Crystal	Case	Functional	Remark	Result
a-InGaZnO4	O atom (bonded to 2 In and 1 Zn; 3.61 Å from the defect) at an O vacancy holding one H (charge -1; as H on metal; the missing O was bonded to 3 In and 1 Ga; nearest metals In at 2.1 Å, In at 2.3 Å, Ga at 2.4 Å, In at 2.6 Å and Ga at 3.7 Å)	HSE06 on r²SCAN geometries	such values missed their lab check; a learned potential made the glass; metals trap two of the electrons, and in HSE06 such forms are almost never as stable as charge +1	¹⁷O C_Q 4.03 MHz
amorphous WO3 slab with a surface OH density of 4.1 per nm², modeling the native oxide on tungsten	HfCl4 adsorbed on a full inhibitor layer of (dimethylamino)trimethylsilane (bound by SiMe3(NMe2) + H* → SiC3H9* + C2H7N; 2.7 per nm²), 1.46 nm² cell	r²SCAN+rVV10	not checked against measurements; one patch of a glass that a learned potential made	energy change on adsorption of the intact molecule (negative if bound) -0.41 eV
zinc blende Al0.67Sc0.33N with Ti on 18.8% of the cation sites and compensating vacancies on 6.25% of the cation sites	stress-free, one quasi-random Al20Sc16Ti9N48 cell	r²SCAN+rVV10	not checked against measurements	energy referenced to the wurtzite polymorph 166.0 meV per formula unit
amorphous SiO2 structure of typical density obtained via bond-switching moves	one H2 molecule, at one cell's lowest site, centred 3.09 Å from the nearest atom of the undisturbed glass, closest contact H to O 2.74 Å	r²SCAN+rVV10	not checked against measurements; the glass is a bond-switching model	binding energy of the dissolved species in the host (free gas as zero, negative if bound) -0.14 eV; change in zero-point energy on dissolution 0.05 eV
MeNH2 adsorbed on hydroxylated monoclinic HfO2(-111), with 2.3 terminal OH and 2.3 bridging OH per nm²	coverage 0.76 per nm², intact	rev-vdW-DF2//r²SCAN+rVV10	not checked against measurements	energy of adsorption, negative when adsorption is favorable -1.44 eV
silicon (Si)	substitutional cadmium impurity (Cd_Si), charge -1, spin 1/2, about Cs symmetry, nucleus: Si with 4 Si at 2.36 Å, 3.72 Å from the atom with the most spin, mean of 2 alike	r²SCAN on HSE06 geometries	sensitive to the k-mesh; the isotropic part lacks core polarization	isotropic HFCC of ²⁹Si -24.0 MHz; ²⁹Si anisotropic hyperfine parameter b (with A∥ = a + 2b) -4.75 MHz
O vacancy with added F near the amorphous Al2O3/amorphous In3GaZn2O8 interface	0.4 Å into the amorphous Al2O3 from interface 1	HISS	one site in one model; a lower structure may be missing; not checked against measurements	binding energy E_b referenced to an isolated F atom, positive for a bound state, for the Fermi level at the valence band maximum of amorphous In3GaZn2O8 1.99 eV; dissociation energy for release of a free F atom, E_F at midgap of a-In3GaZn2O8 3.58 eV; energy gain on capture of a free F atom (positive if bound), Fermi level at the a-In3GaZn2O8 conduction band minimum 5.17 eV
otherwise uncovered silicon (001) surface with 2×1 periodicity	reaction Cl* + H* → HCl(g) (recombinative desorption) at facing atoms of two dimer rows (Si-Cl and Ge-H), 2.36 nm² cell	r²SCAN+rVV10	-	TS distance between the Cl and H atoms that become bonded 1.46 angstrom; TS bond length of the Ge–H bond that is cleaved 2.08 angstrom; TS bond length of the Si–Cl bond that is cleaved 2.51 angstrom; lower bound on the TS imaginary frequency 262 1/cm
borosilicate glass with 4 B per 15 Si and one extra Cu atom	charge +1, mean over cells	DFT (r2SCAN)	not checked against measurements; the glass is a bond-switching model	E_m for migration 10 Å away from the lowest-energy site 0.72 eV
aqueous cleavage of the B-O bond of [B(OH)3-OSiH3]⁻ (a cluster model of borosilicate glass) by water (helped by H3PO4)	3 further explicit waters, etchant at 1 mol/L, dissociative path	r²SCAN-D4/SMD//B3LYP-D4	this method missed its lab check	activation free energy at 25 °C (largest rise from the reactants or any earlier minimum) 44.7 kJ mol⁻¹; lg(k/s⁻¹) per bond from Eyring theory at 25 °C and c(etchant) = 1 mol/L 5.0
C2H2/α-Al2O3(0001) adsorption system, fluorinated surface with 15.3 bridging fluorine atoms/nm²	coverage 0.73 per nm², intact	r²SCAN+rVV10	not checked against measurements	energy of adsorption, negative when adsorption is favorable -0.15 eV
perovskite-phase SrTiO3	(110) film clamped to the lattice of SrIrO3, space group Cc	DD-PBE0 on r²SCAN+rVV10 geometries	not checked against measurements; its symmetry isn't settled	calculated band-gap energy 3.42 eV